Calculated properties

| compound | space group | system | theory | remark | formation energy in the -1 charge state with the Fermi level at the valence band maximum [eV] | formation energy in the -2 charge state with the Fermi level at the valence band maximum [eV] |
|---|---|---|---|---|---|---|
| InAlP2 | No. 115 | Hf at the In position, at the chemical-potential limit giving the lowest formation energy, Δμ(Hf) = -2.71 eV, Δμ(In) = -0.6 eV (elemental references) | r2SCAN with HSE06 band edges | the defect may not keep this charge in a larger cell; not checked against measurements | 5.00 | 7.75 |